Computed values

- W (110), bare, reaction Hf(NMe2)4 → C8H23HfN4* + H* (by C-H scission; Hf(NMe2)4 = tetrakis(dimethylamido)hafnium) at a full inhibitor layer of aniline (bound by aniline → C6H6N* + ½ H2; 2.0 per nm²), less one molecule per cell,, 1.48 nm² cell, gas at 10 Pa: transition-state theory on rev-vdW-DF2//r2SCAN+rVV10 (remark: not checked against measurements; an unconfirmed saddle; with estimated vibrations) Arrhenius activation energy of the surface reaction starting from the adsorbed state at 250 °C 0.38 eV, log k (base 10, k in s⁻¹) for the surface reaction from the adsorbed state at 250 °C 9.5, log10(k_−1/s⁻¹) for the reverse step at 250 °C -2.0, lg of the reactive collision probability at the surface at 250 °C 0.0
- germanium (100) surface, initially bare with p(2×2) buckled dimers, with 3.1 × 10¹⁴ Br atoms/cm² adsorbed, reaction 1/2 Br2(g) → Br(surface), 1.28 nm² cell: HSE06//r2SCAN+rVV10 (remark: r2SCAN+rVV10 missed its lab check on metals) mean reaction energy between zero coverage and this coverage -1.82 eV, coverage-averaged reaction energy, 1.6 nm⁻² → this coverage -1.80 eV